First-principles data

## β-ZrF4(-111), reaction ZrI2* + F* + HI(g) → ZrI3* + HF(g) at a top Zr atom (originally bonded to 6 F), 1.80 nm² cell
ωB97M-V//r2SCAN+rVV10 results
remark: not checked against measurements
reaction energy of the ligand's uptake: 0.60 eV

## 5-coordinated surface site of ScF3 (100), reaction Sc(C2H5)* + F* + Zn(C2H5)2(g) → Sc(C2H5)2* + ZnF(C2H5)(g) at a top Sc atom (originally bonded to 5 F), 1.62 nm² cell
r2SCAN+rVV10 results
remark: not checked against measurements; includes a rearrangement of the surface
reaction energy of the ligand's uptake: 1.08 eV

## PbF2 (β polymorph), (111) surface, reaction Pb(HCOO)* + F* + HCOOH(g) → Pb(HCOO)2* + HF(g) at a top Pb atom (originally bonded to 7 F), 1.35 nm² cell
r2SCAN+rVV10 results
remark: not checked against measurements; may include a rearrangement of the surface
reaction energy of the ligand's uptake: -0.17 eV

## clean hexagonal La2O3(0001) surface, reaction LaCl3* + pyridine(g) → LaCl3(py)* (py = pyridine) at a top La atom (originally bonded to 6 O), 1.20 nm² cell
rev-vdW-DF2//r2SCAN+rVV10 results
remark: not checked against measurements; a state may be metastable
reaction energy of the ligand's uptake: -0.30 eV

## chlorinated monoclinic HfO2(-111), with 9.2 Cl per nm², reaction Hf(tfac)2* + Cl* + Htfac(g) → Hf(tfac)3* + HCl(g) (tfac = trifluoroacetylacetonate) at a top Hf atom (originally bonded to 4 O and 3 Cl), 1.31 nm² cell
RPBE//r2SCAN+rVV10 results
remark: not checked against measurements; crowded by its periodic images; includes the strain of a crowded layer; may include a rearrangement of the surface
reaction energy of the ligand's uptake: 1.68 eV

## α-AlF3(01-12) at the hexacoordinated surface site, reaction Al(acac)* + F* + Sn(acac)2(g) → Al(acac)2* + SnF(acac)(g) at a top Al atom (originally bonded to 6 F), 1.92 nm² cell
RPBE//r2SCAN+rVV10 results
remark: not checked against measurements; a state may be metastable
reaction energy of the ligand's uptake: 1.09 eV

## glassy HfOF2, reaction Hf(NMe2)2* + F* + Ga(NMe2)3(g) → Hf(NMe2)3* + GaF(NMe2)2(g) at a top Hf atom (originally bonded to 6 F), 1.39 nm² cell
r2SCAN+rVV10 results
remark: not checked against measurements; one site of one small amorphous model
reaction energy of the ligand's uptake: 0.46 eV

## GaF3(01-12) at its fivefold site, reaction Ga(acnac)* + F* + Hacnac(g) → Ga(acnac)2* + HF(g) (acnac = 4-iminopent-2-en-2-olate) at a top Ga atom (originally bonded to 5 F), 2.01 nm² cell
rev-vdW-DF2//r2SCAN+rVV10 results
remark: not checked against measurements; a state may be metastable
reaction energy of the ligand's uptake: 0.51 eV

## fluorinated anatase TiO2(101) at 10.3 F/nm², reaction Ti(NMe2)3* + F* + HNMe2(g) → Ti(NMe2)4* + HF(g) at a top Ti atom (originally bonded to 4 O and 2 F), 1.16 nm² cell
HSE06-D3(BJ)//r2SCAN+rVV10 results
remark: not checked against measurements; a state may be metastable
reaction energy of the ligand's uptake: 1.90 eV

## Y2O3(111) (bixbyite, Ia-3, fluorinated surface, 3.1 F/nm²), reaction Y* + F* + SiH4(g) → YH* + SiH3F(g) at a top Y atom (originally bonded to 3 O and 3 F), 1.94 nm² cell
ωB97M-V//r2SCAN+rVV10 results
remark: not checked against measurements
reaction energy of the ligand's uptake: 1.28 eV

## fluorinated (-111)-oriented slab of monoclinic ZrO2 with 18.0 × 10¹⁴ fluorine atoms per cm², reaction Zr(acac)* + F* + Sn(acac)2(g) → Zr(acac)2* + SnF(acac)(g) at a top Zr atom (originally bonded to 6 F; already out on the surface, 6.4 Å from its lattice site), in a rebuilt form of the surface, 1.33 nm² cell
ωB97M-V//r2SCAN+rVV10 results
remark: not checked against measurements; includes a rearrangement of the surface; the last uptake includes an O atom's return to its site; the surface has many rebuilt forms, and lower ones may exist; the surface is metastable, as it has a lower form
reaction energy of the ligand's uptake: -0.99 eV

## MnCl2(10-14), reaction MnH* + Cl* + H2(g) → MnH2* + HCl(g) at a top Mn atom (originally bonded to 5 Cl), 1.58 nm² cell
rev-vdW-DF2//r2SCAN+rVV10 results
remark: not checked against measurements; a state may be metastable
reaction energy of the ligand's uptake: 1.89 eV

## HfF4(100) with one added HfF4 unit, reaction Hf(CO)* + CO(g) → Hf(CO)2* at the added Hf atom (originally bonded to 6 F), 1.52 nm² cell
RPBE//r2SCAN+rVV10 results
remark: not checked against measurements
reaction energy of the ligand's uptake: 0.43 eV

## clean (100) surface of NiO, reaction NiCl2(py)* + pyridine(g) → NiCl2(py)2* (py = pyridine) at a top Ni atom (originally bonded to 5 O), 1.38 nm² cell
RPBE//r2SCAN+rVV10 results
remark: not checked against measurements
reaction energy of the ligand's uptake: 0.06 eV

## LaCl3(10-10), reaction La(Me2amd)2* + Cl* + H(Me2amd)(g) → La(Me2amd)3* + HCl(g) (Me2amd = N,N'-dimethylacetamidinate) at a top La atom (originally bonded to 8 Cl), 1.96 nm² cell
r2SCAN+rVV10 results
remark: not checked against measurements; a state may be metastable
reaction energy of the ligand's uptake: 1.33 eV

## CdF2(111), reaction Cd(OCH3)* + F* + Si(CH3)3(OCH3)(g) → Cd(OCH3)2* + SiF(CH3)3(g) at a top Cd atom (originally bonded to 7 F), 1.50 nm² cell
RPBE//r2SCAN+rVV10 results
remark: not checked against measurements; a state may be metastable
reaction energy of the ligand's uptake: -0.12 eV

## CoCl2(10-14) with one added CoCl2 unit, reaction Co(NMe3)* + NMe3(g) → Co(NMe3)2* at the added Co atom (originally bonded to 4 Cl), 1.49 nm² cell
r2SCAN+rVV10 results
remark: not checked against measurements
reaction energy of the ligand's uptake: -0.58 eV

## fluorinated bixbyite In2O3(111), with 3.4 F per nm², reaction In* + THF(g) → In(THF)* at a top In atom (originally bonded to 3 O and 3 F), 1.78 nm² cell
HSE06-D3(BJ)//r2SCAN+rVV10 results
remark: not checked against measurements; a state may be metastable
reaction energy of the ligand's uptake: -0.58 eV

## bare rutile SnO2(110), reaction Sn(acnac)2* + Hacnac(g) → Sn(acnac)3* + H* (on O) (acnac = 4-iminopent-2-en-2-olate) at a top Sn atom (originally bonded to 5 O), 1.29 nm² cell
r2SCAN+rVV10 results
remark: not checked against measurements; a state may be metastable; crowded by its periodic images; sensitive to the slab's thickness
reaction energy of the ligand's uptake: -1.47 eV

## clean bixbyite Sc2O3(111), reaction Sc(CF3COO)2* + CF3COOH(g) → Sc(CF3COO)3* + H* (on O) at a top Sc atom (originally bonded to 5 O), 1.67 nm² cell
HSE06-D3(BJ)//r2SCAN+rVV10 results
remark: not checked against measurements; a state may be metastable
reaction energy of the ligand's uptake: -2.21 eV

## GaN(0001) with Cl:Ga(top) = 3:4, reaction Ga(tfac)* + Cl* + Htfac(g) → Ga(tfac)2* + HCl(g) (tfac = trifluoroacetylacetonate) at a top Ga atom (originally bonded to 3 N and 2 Cl), 1.05 nm² cell
RPBE//r2SCAN+rVV10 results
remark: not checked against measurements; a state may be metastable; crowded by its periodic images; the polar slab has an unscreened field
reaction energy of the ligand's uptake: 2.28 eV

## CaF2(111), reaction Ca(NMe2)* + F* + Ga(NMe2)3(g) → Ca(NMe2)2* + GaF(NMe2)2(g) at a top Ca atom (originally bonded to 7 F), 1.52 nm² cell
ωB97M-V//r2SCAN+rVV10 results
remark: not checked against measurements; a state may be metastable
reaction energy of the ligand's uptake: 1.48 eV

## SnF4(001), reaction Sn(tfac)* + F* + Htfac(g) → Sn(tfac)2* + HF(g) (tfac = trifluoroacetylacetonate) at a top Sn atom (originally bonded to 6 F), 1.65 nm² cell
ωB97M-V//r2SCAN+rVV10 results
remark: not checked against measurements
reaction energy of the ligand's uptake: 0.03 eV